Relaxed structures from a DFT study of Be on Si's site next to Cl on C's site in SiC (P63mc)

They can include metastable forms and reference structures, such as a clean host or a free molecule. Learned potentials proposed many of the starting structures, and made any amorphous part.

A periodic cell (BeC199ClSi199, charge +1), relaxed in HSE06:
400
Lattice="15.3638 0 0 -7.6819 13.3055 0 0 0 20.1123" pbc="T T T"
Si -1.53 2.688 0.04
Si 1.529 2.688 0.04
Si 4.605 2.667 0.004
Si 7.682 2.665 0
Si 10.758 2.667 0.004
Si -3.073 5.322 0.001
Si 0 5.324 0.004
Si 3.073 5.322 0.001
Si 6.145 5.322 -0.001
Si 9.219 5.322 -0.001
Si -1.535 7.98 0
Si 1.534 7.98 0
Si 7.682 7.981 -0.002
Si 0 10.643 -0.002
C 3.096 0.006 1.88
C 6.156 0.006 1.881
C 9.207 0.006 1.881
C 12.268 0.006 1.88
Cl 0 0.067 1.866
C -1.546 2.68 1.89
C 1.546 2.68 1.89
C 4.61 2.658 1.889
C 7.682 2.663 1.886
C 10.753 2.658 1.889
C -3.079 5.333 1.885
C 0 5.325 1.886
C 3.079 5.333 1.885
C 6.147 5.322 1.885
C 9.217 5.322 1.885
C -1.536 7.984 1.886
C 1.536 7.984 1.886
C 4.608 7.976 1.882
C 7.682 7.987 1.887
C 10.755 7.975 1.882
C -3.069 10.644 1.886
C 0 10.646 1.885
C 3.068 10.644 1.886
C 6.138 10.627 1.881
C 9.225 10.627 1.881
Si 3.045 1.81 2.525
Si 6.145 1.782 2.518
Si 9.218 1.782 2.518
Si 12.319 1.81 2.525
Si -1.544 4.427 2.508
Si 1.543 4.427 2.508
Si 4.607 4.436 2.514
Si 7.682 4.435 2.516
Si 10.757 4.436 2.514
Si -3.068 7.091 2.516
Si 0 7.09 2.515
Si 3.068 7.091 2.516
Si 6.145 7.09 2.518
Si 9.219 7.09 2.518
Si -4.581 9.722 2.521
Si 4.58 9.722 2.521
Si 7.682 9.742 2.536
Si -1.529 9.751 2.517
Si 1.529 9.751 2.517
Si -3.031 12.419 2.519
Si 0 12.419 2.517
Si 3.03 12.419 2.519
Si -5.875 12.271 2.626
Si 5.874 12.271 2.626
Be 0 2.173 2.658
C 0 1.79 4.422
C 3.072 1.776 4.414
C 6.146 1.775 4.408
C 9.218 1.775 4.408
C 12.291 1.776 4.414
C -1.538 4.437 4.406
C 1.538 4.437 4.406
C 4.609 4.436 4.407
C 7.682 4.436 4.407
C 10.755 4.436 4.407
C -3.073 7.096 4.407
C 0 7.097 4.406
C 3.072 7.096 4.407
C 6.145 7.096 4.408
C 9.218 7.096 4.408
C -4.608 9.754 4.409
C -1.536 9.757 4.407
C 1.535 9.757 4.407
C 4.608 9.754 4.409
C 7.682 9.757 4.417
C -6.132 12.409 4.425
C -3.069 12.419 4.408
C 0 12.419 4.407
C 3.068 12.419 4.408
C 6.132 12.409 4.425
Si 6.151 0.006 5.033
Si 9.212 0.006 5.033
Si 0 0.051 5.016
Si -1.517 2.657 5.027
Si 1.517 2.657 5.027
Si 4.608 2.664 5.031
Si 7.682 2.663 5.03
Si 10.756 2.664 5.031
Si -3.068 5.318 5.029
Si 0 5.318 5.024
Si 3.068 5.318 5.029
Si 6.144 5.319 5.03
Si 9.219 5.319 5.03
Si -1.535 7.98 5.03
Si 1.534 7.98 5.03
Si 4.605 7.975 5.034
Si 7.682 7.973 5.036
Si 10.758 7.975 5.034
Si -3.067 10.643 5.034
Si 0 10.644 5.031
Si 3.066 10.643 5.034
Si 3.094 0.021 5.05
Si 12.269 0.021 5.05
Si 6.143 10.624 5.056
Si 9.221 10.624 5.056
C 3.074 0.001 6.922
C 6.146 0.001 6.916
C 9.218 0.001 6.916
C 12.289 0.001 6.922
C 1.542 2.666 6.922
C 4.61 2.663 6.917
C 7.682 2.662 6.915
C 10.753 2.663 6.917
C 13.822 2.666 6.922
C -3.074 5.323 6.915
C 0 5.323 6.913
C 3.073 5.323 6.915
C 6.145 5.323 6.915
C 9.218 5.323 6.915
C -4.609 7.983 6.916
C -1.537 7.984 6.914
C 1.536 7.984 6.914
C 4.609 7.983 6.916
C 7.682 7.983 6.918
C -6.145 10.642 6.925
C -3.073 10.645 6.916
C 0 10.645 6.915
C 3.072 10.645 6.916
C 6.144 10.642 6.925
C 7.682 13.3 6.904
Si 1.534 0.895 7.543
Si 4.612 0.892 7.549
Si 7.682 0.89 7.546
Si 10.751 0.892 7.549
Si 13.829 0.895 7.543
Si 0 3.548 7.543
Si 3.072 3.55 7.546
Si 6.145 3.549 7.545
Si 9.218 3.549 7.545
Si 12.291 3.55 7.546
Si -1.536 6.208 7.542
Si 1.535 6.208 7.542
Si 4.608 6.207 7.545
Si 7.682 6.206 7.546
Si 10.756 6.207 7.545
Si -3.071 8.869 7.545
Si 0 8.869 7.544
Si 3.071 8.869 7.545
Si -4.605 11.532 7.55
Si -1.535 11.532 7.545
Si 1.535 11.532 7.545
Si 4.605 11.532 7.55
Si 7.682 11.534 7.548
Si 6.144 8.865 7.551
Si 9.219 8.865 7.551
C 1.535 0.887 9.434
C 4.609 0.888 9.437
C 7.682 0.888 9.436
C 10.754 0.888 9.437
C 13.828 0.887 9.434
C 0 3.55 9.436
C 3.074 3.55 9.438
C 6.146 3.549 9.436
C 9.218 3.549 9.436
C 12.289 3.55 9.438
C -1.537 6.21 9.434
C 1.536 6.21 9.434
C 4.609 6.21 9.435
C 7.682 6.209 9.436
C 10.754 6.21 9.435
C -3.073 8.871 9.435
C 0 8.871 9.434
C 3.073 8.871 9.435
C 6.145 8.87 9.438
C 9.218 8.87 9.438
C -4.609 11.532 9.437
C -1.536 11.532 9.435
C 1.536 11.532 9.435
C 4.608 11.532 9.437
C 7.682 11.532 9.436
Si 0 0.001 10.056
Si 3.072 0.002 10.056
Si 6.146 0.001 10.056
Si 9.217 0.001 10.056
Si 12.291 0.002 10.056
Si -1.536 2.663 10.054
Si 1.536 2.663 10.054
Si 4.609 2.664 10.057
Si 7.682 2.663 10.056
Si 10.754 2.664 10.057
Si -3.073 5.323 10.056
Si 0 5.323 10.054
Si 3.073 5.323 10.056
Si 6.145 5.323 10.056
Si 9.218 5.323 10.056
Si -4.608 7.982 10.057
Si -1.536 7.983 10.055
Si 1.536 7.983 10.055
Si 4.608 7.982 10.057
Si 7.682 7.982 10.058
Si -6.145 10.645 10.057
Si -3.072 10.644 10.056
Si 0 10.644 10.056
Si 3.071 10.644 10.056
Si 6.145 10.645 10.057
C 0 0.001 11.942
C 3.073 0.001 11.942
C 6.146 0.001 11.942
C 9.217 0.001 11.942
C 12.291 0.001 11.942
C -1.537 2.662 11.942
C 1.536 2.662 11.942
C 4.61 2.662 11.942
C 7.682 2.662 11.942
C 10.753 2.662 11.942
C -3.073 5.324 11.942
C 0 5.324 11.94
C 3.073 5.324 11.942
C 6.145 5.323 11.942
C 9.218 5.323 11.942
C -4.609 7.983 11.942
C -1.536 7.984 11.941
C 1.536 7.984 11.941
C 4.609 7.983 11.942
C 7.682 7.983 11.943
C -6.145 10.645 11.943
C -3.072 10.645 11.941
C 0 10.645 11.941
C 3.072 10.645 11.941
C 6.145 10.645 11.943
Si 0 1.776 12.567
Si 3.074 1.776 12.567
Si 6.146 1.775 12.569
Si 9.218 1.775 12.569
Si 12.29 1.776 12.567
Si -1.536 4.438 12.566
Si 1.536 4.438 12.566
Si 4.609 4.436 12.569
Si 7.682 4.436 12.57
Si 10.755 4.436 12.569
Si -3.072 7.097 12.569
Si 0 7.097 12.569
Si 3.072 7.097 12.569
Si 6.145 7.096 12.569
Si 9.219 7.096 12.569
Si -4.607 9.757 12.566
Si -1.536 9.757 12.568
Si 1.535 9.757 12.568
Si 4.607 9.757 12.566
Si 7.682 9.756 12.567
Si -6.146 12.42 12.567
Si -3.071 12.419 12.566
Si 0 12.419 12.569
Si 3.071 12.419 12.566
Si 6.145 12.42 12.567
C 0 1.775 14.463
C 3.073 1.776 14.459
C 6.146 1.775 14.462
C 9.218 1.775 14.462
C 12.29 1.776 14.459
C -1.536 4.439 14.458
C 1.536 4.439 14.458
C 4.609 4.437 14.462
C 7.682 4.436 14.462
C 10.754 4.437 14.462
C -3.072 7.098 14.461
C 0 7.098 14.461
C 3.072 7.098 14.461
C 6.145 7.097 14.462
C 9.218 7.097 14.462
C -4.606 9.757 14.459
C -1.536 9.758 14.461
C 1.535 9.758 14.461
C 4.606 9.757 14.459
C 7.682 9.757 14.46
C -6.146 12.42 14.464
C -3.07 12.418 14.458
C 0 12.419 14.462
C 3.07 12.418 14.458
C 6.145 12.42 14.464
Si 0 0.003 15.074
Si 3.079 0.001 15.07
Si 6.147 0.001 15.08
Si 9.216 0.001 15.08
Si 12.285 0.001 15.07
Si -1.539 2.669 15.072
Si 1.538 2.669 15.072
Si 4.611 2.663 15.08
Si 7.682 2.663 15.082
Si 10.753 2.663 15.08
Si -3.073 5.324 15.081
Si 0 5.325 15.081
Si 3.073 5.324 15.081
Si 6.146 5.322 15.082
Si 9.218 5.322 15.082
Si -4.608 7.982 15.08
Si -1.536 7.984 15.081
Si 1.535 7.984 15.081
Si 4.608 7.982 15.08
Si 7.682 7.981 15.079
Si -6.142 10.641 15.068
Si -3.07 10.644 15.078
Si 0 10.645 15.081
Si 3.07 10.644 15.078
Si 6.141 10.641 15.068
C 0 0.002 16.99
C 3.083 -0.001 16.958
C 6.147 0 16.968
C 9.216 0 16.968
C 12.281 -0.001 16.959
C -1.539 2.673 16.958
C 1.539 2.673 16.958
C 4.61 2.663 16.968
C 7.682 2.663 16.969
C 10.754 2.663 16.968
C -3.073 5.325 16.967
C 0 5.324 16.967
C 3.073 5.325 16.967
C 6.145 5.323 16.969
C 9.218 5.323 16.969
C -4.608 7.983 16.968
C -1.536 7.984 16.969
C 1.536 7.984 16.969
C 4.607 7.983 16.968
C 7.682 7.983 16.969
C -6.138 10.638 16.958
C -3.071 10.644 16.967
C 0 10.645 16.969
C 3.07 10.644 16.967
C 6.138 10.638 16.958
Si 7.682 11.497 17.547
Si 1.569 0.912 17.554
Si 4.617 0.892 17.593
Si 7.682 0.89 17.595
Si 10.746 0.892 17.593
Si 13.794 0.912 17.554
Si 6.146 3.55 17.598
Si 9.217 3.55 17.598
Si 0 3.554 17.6
Si 3.077 3.555 17.599
Si 12.286 3.555 17.599
Si -1.536 6.21 17.598
Si 1.536 6.21 17.598
Si 4.608 6.208 17.596
Si 7.682 6.207 17.597
Si 10.755 6.208 17.596
Si -3.071 8.869 17.595
Si 0 8.87 17.597
Si 3.07 8.869 17.595
Si 6.143 8.862 17.592
Si 9.221 8.862 17.592
Si -4.603 11.53 17.585
Si -1.534 11.532 17.595
Si 1.534 11.532 17.595
Si 4.602 11.53 17.585
C 1.56 0.904 19.463
C 4.609 0.889 19.489
C 7.682 0.89 19.487
C 10.754 0.889 19.489
C 13.803 0.904 19.463
C 3.071 3.548 19.486
C 6.145 3.548 19.49
C 9.219 3.548 19.49
C 12.292 3.548 19.485
C 0 3.551 19.487
C -1.537 6.21 19.489
C 1.537 6.21 19.489
C 4.61 6.21 19.487
C 7.682 6.211 19.491
C 10.753 6.21 19.487
C -3.072 8.87 19.489
C 0 8.871 19.49
C 3.072 8.87 19.489
C 6.145 8.871 19.489
C 9.218 8.871 19.489
C -4.605 11.531 19.484
C -1.536 11.533 19.489
C 1.535 11.533 19.489
C 4.605 11.531 19.484
C 7.682 11.506 19.462
Si 0 0.007 19.683
Si 6.15 0.002 20.107
Si 9.214 0.002 20.107
Si -4.605 7.978 20.107
Si 4.604 7.978 20.107
Si -6.127 10.637 20.094
Si -3.064 10.64 20.108
Si 3.063 10.64 20.108
Si 6.126 10.637 20.094
Si -4.595 13.299 20.097
Si 4.595 13.299 20.097

A periodic cell (BeC199ClSi199, net moment 1 μB), relaxed in HSE06:
400
Lattice="15.3638 0 0 -7.6819 13.3055 0 0 0 20.1123" pbc="T T T"
Si 4.609 7.984 -0.002
Si 7.681 7.983 -0.001
Si 10.753 7.983 -0.002
Si -3.074 10.644 -0.002
Si 3.073 10.645 -0.002
Si 6.145 10.644 -0.002
Si 9.217 10.644 -0.002
C 6.145 0 1.884
C 9.218 0 1.883
C 1.537 2.66 1.881
C 4.611 2.661 1.882
C 7.681 2.661 1.884
C 10.752 2.661 1.881
C 13.825 2.66 1.88
C -0.001 5.323 1.881
C 3.074 5.323 1.882
C 6.146 5.323 1.885
C 9.217 5.323 1.884
C 12.288 5.323 1.881
C -4.61 7.983 1.885
C -1.539 7.984 1.882
C 1.537 7.984 1.883
C 4.609 7.983 1.885
C 7.681 7.983 1.886
C -6.146 10.644 1.885
C -3.074 10.644 1.884
C -0.001 10.645 1.884
C 3.073 10.644 1.885
C 6.145 10.644 1.885
C -4.61 13.303 1.882
C 4.608 13.303 1.882
C 7.681 13.303 1.882
Si -0.002 1.77 2.501
Si 3.077 1.771 2.502
Si 6.147 1.773 2.511
Si 9.217 1.774 2.512
Si 12.285 1.771 2.503
Si -1.54 4.436 2.501
Si 1.538 4.436 2.5
Si 4.611 4.435 2.509
Si 7.682 4.435 2.513
Si 10.753 4.435 2.511
Si -3.075 7.096 2.511
Si -0.001 7.101 2.503
Si 3.073 7.098 2.511
Si 6.146 7.097 2.514
Si 9.218 7.096 2.514
Si -4.61 9.757 2.514
Si -1.537 9.758 2.511
Si 1.536 9.759 2.511
Si 4.609 9.758 2.514
Si 7.681 9.757 2.514
Si -6.147 12.417 2.512
Si -3.072 12.417 2.511
Si 0 12.419 2.512
Si 3.071 12.418 2.512
Si 6.144 12.417 2.513
C -0.001 1.771 4.395
C 3.082 1.768 4.395
C 6.147 1.773 4.403
C 9.216 1.773 4.402
C 12.28 1.768 4.393
C -1.539 4.435 4.394
C 1.538 4.436 4.396
C 4.61 4.434 4.403
C 7.682 4.435 4.405
C 10.753 4.434 4.403
C -3.074 7.095 4.403
C -0.001 7.106 4.396
C 3.072 7.096 4.404
C 6.145 7.096 4.406
C 9.218 7.096 4.406
C -4.61 9.757 4.406
C -1.537 9.759 4.403
C 1.536 9.759 4.403
C 4.608 9.757 4.406
C 7.681 9.757 4.406
C -6.146 12.418 4.405
C -3.072 12.417 4.404
C 0 12.419 4.402
C 3.071 12.417 4.403
C 6.144 12.418 4.405
Si 6.147 -0.001 5.025
Si 9.218 0 5.027
Si 1.549 2.651 4.98
Si 4.615 2.66 5.021
Si 7.683 2.66 5.026
Si 10.75 2.66 5.028
Si 13.808 2.65 4.989
Si -0.003 5.338 4.984
Si 3.077 5.324 5.019
Si 6.148 5.323 5.026
Si 9.219 5.322 5.028
Si 12.285 5.321 5.026
Si -4.61 7.983 5.029
Si -1.541 7.988 5.023
Si 1.538 7.989 5.023
Si 4.61 7.985 5.028
Si 7.682 7.983 5.028
Si -3.073 10.643 5.025
Si 0 10.647 5.024
Si 3.072 10.645 5.027
Si 6.145 10.644 5.029
Si 9.217 10.642 5.028
Si -4.607 13.299 5.022
Si 4.605 13.302 5.029
Si 7.679 13.302 5.028
C -0.002 0.001 6.915
C 3.075 -0.001 6.91
C 6.146 0 6.911
C 9.217 0 6.911
C 12.288 0.001 6.908
C 13.81 2.65 6.883
C 1.549 2.652 6.889
C 4.61 2.658 6.91
C 7.682 2.66 6.911
C 10.755 2.657 6.907
C -0.001 5.334 6.892
C 3.075 5.32 6.91
C 6.146 5.321 6.913
C 9.219 5.321 6.913
C 12.289 5.318 6.909
C -4.609 7.982 6.914
C -1.535 7.984 6.909
C 1.534 7.984 6.909
C 4.607 7.983 6.914
C 7.681 7.983 6.914
C -6.146 10.644 6.913
C -3.071 10.644 6.911
C 0 10.647 6.907
C 3.071 10.645 6.911
C 6.144 10.645 6.914
Si -0.011 3.54 7.235
Si 1.536 0.869 7.532
Si 4.614 0.883 7.54
Si 7.684 0.886 7.543
Si 10.754 0.887 7.546
Si 6.151 3.548 7.54
Si 9.221 3.545 7.546
Si 3.085 3.55 7.528
Si -1.555 6.214 7.535
Si 1.547 6.216 7.533
Si 4.614 6.212 7.543
Si 7.685 6.209 7.544
Si 10.755 6.207 7.549
Si -3.075 8.872 7.546
Si -0.002 8.878 7.54
Si 3.072 8.875 7.547
Si 6.146 8.872 7.545
Si 9.218 8.869 7.545
Si -4.609 11.525 7.54
Si -1.536 11.531 7.542
Si 1.536 11.533 7.543
Si 4.606 11.534 7.547
Si 7.68 11.529 7.549
Si 13.819 0.877 7.58
Si 12.279 3.546 7.578
C 1.548 0.858 9.431
C 4.613 0.883 9.435
C 7.681 0.887 9.434
C 10.751 0.885 9.434
C 13.813 0.862 9.433
Cl -0.052 3.51 9.448
C 3.092 3.546 9.43
C 9.207 3.546 9.435
C 12.27 3.543 9.432
C 6.151 3.55 9.432
C -1.582 6.233 9.415
C 1.578 6.229 9.415
C 4.61 6.207 9.434
C 7.682 6.209 9.434
C 10.755 6.212 9.437
C -3.079 8.882 9.435
C -0.002 8.891 9.425
C 3.074 8.879 9.437
C 6.145 8.869 9.435
C 9.218 8.869 9.435
C -4.608 11.521 9.431
C -1.538 11.534 9.434
C 1.536 11.535 9.434
C 4.601 11.522 9.435
C 7.687 11.529 9.437
Si 12.302 -0.001 10.049
Si 10.764 2.67 10.048
Si 9.224 0.003 10.057
Si 15.318 0.006 10.059
Si 4.648 2.652 10.062
Si 7.688 2.66 10.057
Si 3.082 5.331 10.067
Si 6.151 5.326 10.058
Si 9.221 5.32 10.055
Si 12.281 5.279 10.056
Si -4.609 7.981 10.057
Si -1.537 8.009 10.071
Si 1.53 8.012 10.073
Si 4.607 7.989 10.057
Si 7.682 7.983 10.056
Si -3.072 10.644 10.058
Si 3.073 10.649 10.058
Si 6.142 10.646 10.054
Si 9.214 10.64 10.058
Si 0.001 10.655 10.056
Si -4.588 13.272 10.061
Si -1.528 13.302 10.059
Si 1.782 2.507 10.16
Be 13.497 2.464 10.193
Si -0.005 5.873 10.262
C 6.146 0 11.944
C 9.217 0.001 11.943
C 4.613 2.659 11.946
C 7.682 2.661 11.943
C 10.751 2.66 11.943
C -3.072 5.323 11.943
C 3.073 5.323 11.945
C 6.146 5.322 11.942
C 9.218 5.322 11.942
C 4.611 7.983 11.942
C 7.682 7.983 11.942
C 10.752 7.983 11.943
C -6.145 10.643 11.943
C -3.075 10.648 11.943
C -0.001 10.646 11.945
C 3.073 10.649 11.944
C 6.145 10.644 11.942
C -4.606 13.301 11.945
C 4.605 13.303 11.943
C 7.681 13.301 11.943
C 13.813 2.649 11.96
C 1.545 2.652 11.961
C -0.001 5.313 12.001
C -1.553 7.998 11.957
C 1.551 7.997 11.959
Si -0.044 1.772 12.561
Si 3.094 1.758 12.598
Si 6.154 1.772 12.576
Si 9.224 1.776 12.57
Si 12.301 1.779 12.573
Si -1.554 4.395 12.563
Si 1.542 4.439 12.582
Si 4.614 4.437 12.575
Si 7.686 4.435 12.571
Si 10.757 4.43 12.568
Si -3.077 7.094 12.574
Si -0.003 7.123 12.577
Si 3.076 7.106 12.579
Si 6.147 7.098 12.57
Si 9.218 7.095 12.569
Si -4.609 9.755 12.572
Si -1.542 9.764 12.579
Si 1.542 9.767 12.579
Si 4.608 9.76 12.57
Si 7.68 9.758 12.57
Si -6.152 12.416 12.571
Si -3.069 12.415 12.576
Si 0.003 12.42 12.573
Si 3.076 12.423 12.57
Si 6.139 12.42 12.569
C 0.004 1.773 14.462
C 3.076 1.772 14.474
C 6.146 1.774 14.466
C 9.216 1.774 14.464
C 12.283 1.77 14.473
C -1.539 4.439 14.466
C 1.538 4.434 14.466
C 4.609 4.435 14.464
C 7.682 4.435 14.463
C 10.754 4.435 14.464
C -3.074 7.097 14.467
C -0.001 7.108 14.473
C 3.073 7.096 14.468
C 6.145 7.097 14.462
C 9.218 7.096 14.462
C -4.609 9.758 14.464
C -1.537 9.763 14.469
C 1.536 9.762 14.469
C 4.608 9.758 14.463
C 7.681 9.757 14.462
C -6.145 12.418 14.463
C -3.073 12.419 14.466
C -0.001 12.42 14.465
C 3.071 12.418 14.464
C 6.144 12.419 14.464
Si -0.001 0.002 15.082
Si 6.147 0 15.086
Si 9.219 0.001 15.084
Si 12.288 0.002 15.085
Si 1.531 2.659 15.087
Si 4.613 2.662 15.089
Si 7.684 2.661 15.084
Si 10.754 2.66 15.084
Si 13.824 2.661 15.077
Si -3.072 5.321 15.083
Si -0.007 5.327 15.08
Si 3.073 5.323 15.088
Si 6.148 5.323 15.084
Si 9.22 5.322 15.082
Si -4.609 7.982 15.084
Si -1.539 7.986 15.087
Si 1.535 7.988 15.088
Si 4.61 7.985 15.085
Si 7.682 7.984 15.083
Si -6.146 10.643 15.083
Si -3.074 10.644 15.086
Si 0 10.648 15.088
Si 3.073 10.647 15.085
Si 6.145 10.646 15.082
Si -4.61 13.3 15.089
C -0.001 -0.001 16.97
C 3.072 -0.001 16.973
C 6.145 0 16.972
C 9.218 0 16.971
C -1.537 2.661 16.969
C 1.537 2.661 16.972
C 4.61 2.662 16.973
C 7.681 2.662 16.971
C 10.752 2.662 16.972
C -3.074 5.323 16.972
C 0 5.323 16.969
C 3.073 5.322 16.972
C 6.145 5.323 16.97
C 9.217 5.323 16.97
C -4.611 7.984 16.971
C -1.539 7.985 16.974
C 1.538 7.985 16.974
C 4.609 7.984 16.971
C 7.681 7.984 16.97
C -6.146 10.644 16.97
C -3.074 10.645 16.972
C -0.001 10.646 16.973
C 3.073 10.645 16.972
C 6.145 10.644 16.97
C 4.609 13.304 16.973
Si 1.534 0.887 17.597
Si 4.609 0.887 17.599
Si 7.682 0.888 17.598
Si 10.755 0.888 17.597
Si 13.826 0.887 17.595
Si -0.002 3.549 17.595
Si 3.072 3.549 17.598
Si 6.147 3.549 17.598
Si 9.218 3.549 17.598
Si 12.291 3.548 17.595
Si -1.538 6.209 17.596
Si 1.535 6.21 17.597
Si 4.61 6.21 17.598
Si 7.682 6.21 17.597
Si 10.754 6.209 17.597
Si -3.075 8.87 17.599
Si -0.001 8.871 17.599
Si 3.073 8.872 17.599
Si 6.146 8.871 17.598
Si 9.217 8.87 17.598
Si -4.611 11.53 17.599
Si -1.537 11.532 17.599
Si 1.537 11.532 17.599
Si 4.609 11.531 17.599
Si 7.681 11.531 17.597
C 1.536 0.886 19.489
C 4.609 0.887 19.49
C 7.681 0.887 19.49
C 10.754 0.887 19.49
C 13.827 0.886 19.489
C -0.001 3.548 19.488
C 3.073 3.548 19.49
C 6.146 3.549 19.49
C 9.217 3.549 19.49
C 12.29 3.548 19.489
C -1.537 6.21 19.489
C 1.537 6.21 19.49
C 4.61 6.21 19.49
C 7.681 6.21 19.49
C 10.753 6.21 19.49
C -3.075 8.871 19.491
C -0.001 8.871 19.491
C 3.074 8.871 19.491
C 6.145 8.87 19.491
C 9.217 8.87 19.49
C -4.61 11.531 19.491
C -1.537 11.532 19.491
C 1.536 11.532 19.491
C 4.609 11.53 19.491
C 7.681 11.53 19.49
Si 3.072 -0.001 20.108
Si 6.145 0 20.11
Si 9.218 0 20.11
Si 12.29 -0.001 20.108
Si 1.536 2.661 20.105
Si 4.61 2.661 20.108
Si 7.682 2.662 20.11
Si 10.753 2.661 20.107
Si 13.826 2.66 20.105
Si -0.001 5.323 20.105
Si 3.073 5.323 20.107
Si 6.146 5.323 20.11
Si 9.217 5.323 20.11
Si 12.289 5.322 20.107
Si -1.538 7.984 20.108
Si 1.537 7.984 20.108
Si 0 10.645 20.11
Si 7.681 13.304 20.107
